PdGeSe(010) (space group No. 29) / r²SCAN+rVV10 / E_vac − E_VBM: 5.62 eV